First-principles data

compound; symmetry; theory; result
zirconium titanium carbide (Zr4TiC5); No. 166; r²SCAN; "mass per unit volume 6.28 g/cm^3; decomposition energy (negative if stable) 40 meV atom⁻¹; cohesive energy of the solid 7.51 eV atom⁻¹; density of states at the Fermi energy 0.14 per eV per atom"
W-Rh compound WRh7; No. 225; r²SCAN; "mass per unit volume 13.51 g/cm^3; decomposition energy (negative if stable) 54 meV atom⁻¹; cohesive energy of the solid 5.85 eV atom⁻¹; density of states at the Fermi energy 0.87 per eV per atom"
SnSr2SiN4; No. 82; r²SCAN; "mass per unit volume 5.23 g/cm^3; decomposition energy (negative if stable) 53 meV atom⁻¹; cohesive energy of the solid 4.72 eV atom⁻¹"
platinum telluride (Pt7Te); No. 225; r2SCAN+rVV10; "mass per unit volume 19.49 g/cm^3; decomposition energy (negative if stable) 166 meV atom⁻¹; cohesive energy of the solid 5.60 eV atom⁻¹; density of states at the Fermi energy 1.37 per eV per atom"